| compound | system | method | remark | result |
|---|---|---|---|---|
| short-circuited capacitor of tetragonal P4mm PbTiO3(001) with Rh-terminated RhAl(001) electrodes | film: 17 cation layers, termination: TiO2, electrodes: RhAl (CsCl prototype) strained to the film, model: abrupt single-domain | r2SCAN+rVV10 | not checked against measurements | average out-of-plane polar cation–anion displacement in the bulk 0.41 Å |
| elementary step CH3NCCH2* + * → CH3NCCH* + H* on RuAl(100) with Al termination | - | r2SCAN+rVV10//rev-vdW-DF2 | not checked against measurements | energy change of the surface reaction, each species adsorbed on its own 0.66 eV |